Simulation summary

InNi2SSe2 (Cc) was studied in r2SCAN meta-GGA, where its d ln μ/d ln V of the magnetic moment μ equals 1.00 and its bulk modulus (K) equals 62.1 GPa.
manganese iron rhodium silicide (MnFeRhSi) (F-43m) was studied in r2SCAN meta-GGA, where its d ln μ/d ln V of the magnetic moment μ equals 1.59 and its bulk modulus (K) equals 179 GPa.
zirconium titanium telluride (Zr2TiTe4) (C2/m) was studied in r2SCAN+rVV10, where its d ln μ/d ln V of the magnetic moment μ equals 1.90 and its bulk modulus (K) equals 57.5 GPa.
La5Zn2Sn intermetallic (I4/mcm) was studied in r2SCAN meta-GGA, where its d ln μ/d ln V of the magnetic moment μ equals 2.27 and its bulk modulus (K) equals 42.5 GPa.
FeIrCuZn intermetallic (I-4m2) was studied in r2SCAN meta-GGA, where its d ln μ/d ln V of the magnetic moment μ equals 0.49 and its bulk modulus (K) equals 190 GPa.
Fe2Pd3Pt intermetallic (Cmcm) was studied in r2SCAN meta-GGA, where its d ln μ/d ln V of the magnetic moment μ equals 0.32 and its bulk modulus (K) equals 186 GPa.
Mn2Co3Ga (Cmmm) was studied in r2SCAN meta-GGA, where its d ln μ/d ln V of the magnetic moment μ equals 0.78 and its bulk modulus (K) equals 164 GPa.
calcium indium fluoride (CaInF6) (Fm-3m) was studied in r2SCAN meta-GGA, where its d ln μ/d ln V of the magnetic moment μ equals 0.03 and its bulk modulus (K) equals 54.8 GPa.
VFe2Co (P4/mmm) was studied in r2SCAN meta-GGA, where its d ln μ/d ln V of the magnetic moment μ equals 1.00 and its bulk modulus (K) equals 160 GPa.
Sc4Ni2RuGa intermetallic (R-3m) was studied in r2SCAN meta-GGA, where its d ln μ/d ln V of the magnetic moment μ equals 5.83 and its bulk modulus (K) equals 112 GPa.
Fe3Rh intermetallic (P4/mmm) was studied in r2SCAN meta-GGA, where its d ln μ/d ln V of the magnetic moment μ equals 0.36 and its bulk modulus (K) equals 201 GPa.
manganese platinum silicide (MnPt7Si2) (I4/mmm) was studied in r2SCAN meta-GGA, where its d ln μ/d ln V of the magnetic moment μ equals 0.26 and its bulk modulus (K) equals 223 GPa.
Within r2SCAN meta-GGA, YScZr intermetallic (C2/m) is found to have a d ln μ/d ln V of the magnetic moment μ of 2.46 and a bulk modulus (K) of 52.8 GPa.
lanthanum copper titanium oxide (La2CuTi3O10) (I-4m2) was studied in r2SCAN meta-GGA, where its d ln μ/d ln V of the magnetic moment μ equals 1.22 and its bulk modulus (K) equals 134 GPa.
Within r2SCAN meta-GGA, Zr5NbFe4 intermetallic (P4/mmm) is found to have a d ln μ/d ln V of the magnetic moment μ of 3.31 and a bulk modulus (K) of 122 GPa.
Within r2SCAN meta-GGA, TaRuRhIn intermetallic (F-43m) is found to have a d ln μ/d ln V of the magnetic moment μ of 2.55 and a bulk modulus (K) of 223 GPa.
GePtSiY2 (C2/m) was studied in r2SCAN meta-GGA, where its d ln μ/d ln V of the magnetic moment μ equals -4.02 and its bulk modulus (K) equals 101 GPa.
Within r2SCAN meta-GGA, Co5Zn4 intermetallic (I4/mmm) is found to have a d ln μ/d ln V of the magnetic moment μ of 0.54 and a bulk modulus (K) of 147 GPa.
manganese iron germanide (MnFeGe) (Pmmn) was studied in r2SCAN meta-GGA, where its d ln μ/d ln V of the magnetic moment μ equals 0.58 and its bulk modulus (K) equals 111 GPa.
Sc4Ag (C2/m) was studied in r2SCAN meta-GGA, where its d ln μ/d ln V of the magnetic moment μ equals -0.59 and its bulk modulus (K) equals 61.3 GPa.
cobalt aluminum germanide (Co4Al3Ge) (Pmmm) was studied in r2SCAN meta-GGA, where its d ln μ/d ln V of the magnetic moment μ equals 1.91 and its bulk modulus (K) equals 185 GPa.
Within r2SCAN meta-GGA, Sc4ZrAu5 intermetallic (Pmmm) is found to have a d ln μ/d ln V of the magnetic moment μ of 0.44 and a bulk modulus (K) of 120 GPa.
Within r2SCAN meta-GGA, La2CoAgGa (P21/m) is found to have a d ln μ/d ln V of the magnetic moment μ of 1.03 and a bulk modulus (K) of 34.1 GPa.
Within r2SCAN+rVV10, TaV2Se4S2 (P3m1) is found to have a d ln μ/d ln V of the magnetic moment μ of 0.51 and a bulk modulus (K) of 32.2 GPa.